Simulation summary

PBEsol+DMFT gives the (100) surface of VSiSb (P4/nmm) (7.0 Å film) a largest paramagnetic-state d-shell local moment at long times of 1.813 Bohr magnetons and a largest instantaneous d-shell magnetic moment of 2.540 Bohr magnetons.
PBEsol+DMFT predicts that a (1 0 0) slab of Ga2 Hf2 Ti1 (P4/mbm) (10.4 Å thick film) has a largest paramagnetic-state d-shell local moment at long times of 0.784 Bohr magnetons, a largest instantaneous d-shell magnetic moment of 1.767 Bohr magnetons and a m*/m_band of 1.360.
PBEsol+DMFT gives neutral antisite Ga on the Ni sublattice (Ga_{Ni}) in Al1 Ga1 Ni1 O4 (Imma) (28-atom host supercell) (remark: not the ground state) a largest paramagnetic-state d-shell local moment at long times of 1.889 Bohr magnetons and a largest instantaneous d-shell magnetic moment of 1.923 Bohr magnetons.
PBEsol+DMFT predicts that Si substituting for Ge (Si_{Ge}) (9-fold site) in Co2 Cu1 Ge2 (P2/c) (1 of 12 replaced) has a largest paramagnetic-state d-shell local moment at long times of 0.232 Bohr magnetons and a largest instantaneous d-shell magnetic moment of 1.379 Bohr magnetons.
PBEsol+DMFT predicts that Fe3 Sb2 Ti2 (R3m) has a largest paramagnetic-state d-shell local moment at long times of 0.115 Bohr magnetons and a largest instantaneous d-shell magnetic moment of 1.619 Bohr magnetons.
PBEsol+DMFT gives a neutral Co vacancy in TiNbMoCo (F-43m) (32-atom cell) a largest paramagnetic-state d-shell local moment at long times of 0.278 Bohr magnetons and a largest instantaneous d-shell magnetic moment of 1.741 Bohr magnetons.
PBEsol+DMFT predicts that Bi2 Mn1 Te4 (P-1) (remark: not the ground state) has a largest paramagnetic-state d-shell local moment at long times of 4.786 Bohr magnetons and a largest instantaneous d-shell magnetic moment of 4.809 Bohr magnetons.
PBEsol+DMFT gives Mg substituting for Ag (5-fold site) in Ag2Cr2O7 (P-1) (1 in 8) a largest paramagnetic-state d-shell local moment at long times of 0.838 Bohr magnetons and a largest instantaneous d-shell magnetic moment of 1.825 Bohr magnetons.
PBEsol+DMFT gives Ag3 Au1 Ga2 Ti2 (P4mm) a largest paramagnetic-state d-shell local moment at long times of 0.612 Bohr magnetons, a largest instantaneous d-shell magnetic moment of 1.754 Bohr magnetons and a m*/m_band of 1.457.
PBEsol+DMFT predicts that Mn1 Ni1 S1 Se3 (Cm) has a largest paramagnetic-state d-shell local moment at long times of 2.867 Bohr magnetons and a largest instantaneous d-shell magnetic moment of 3.163 Bohr magnetons.
PBEsol+DMFT predicts that Bi substituting for Nb (Bi_{Nb}) (site 5 of 5) in C1 Cr1 N5 Nb5 (Pm) (1 of 10 replaced) (remark: not the ground state) has a largest paramagnetic-state d-shell local moment at long times of 3.318 Bohr magnetons and a largest instantaneous d-shell magnetic moment of 3.536 Bohr magnetons.
PBEsol+DMFT gives beta-LFP a largest paramagnetic-state d-shell local moment at long times of 3.865 Bohr magnetons and a largest instantaneous d-shell magnetic moment of 3.882 Bohr magnetons.
PBEsol+DMFT gives Pd substituting for Mo (Pd_{Mo}) in scheelite-type calcium molybdate (I4_1/a) (1 of 4 replaced) a largest paramagnetic-state d-shell local moment at long times of 0.000 Bohr magnetons and a largest instantaneous d-shell magnetic moment of 1.287 Bohr magnetons.
PBEsol+DMFT gives neutral antisite Ta on the Ir sublattice (Ta_{Ir}) in Co6 Ir1 Ta1 (P4/mmm) (32-atom host supercell) a largest paramagnetic-state d-shell local moment at long times of 0.448 Bohr magnetons and a largest instantaneous d-shell magnetic moment of 1.538 Bohr magnetons.
PBEsol+DMFT gives neutral antisite C on the Ni sublattice (C_{Ni}) in Ni3C (nickel carbide) (P6_322) (24-atom host supercell) a largest paramagnetic-state d-shell local moment at long times of 0.144 Bohr magnetons and a largest instantaneous d-shell magnetic moment of 1.064 Bohr magnetons.
PBEsol+DMFT predicts that neutral antisite Cu on the Fe sublattice (Cu_{Fe}) in Ag1 Cu1 Fe2 O4 (P-6m2) (32-atom host supercell) has a largest paramagnetic-state d-shell local moment at long times of 4.723 Bohr magnetons and a largest instantaneous d-shell magnetic moment of 4.750 Bohr magnetons.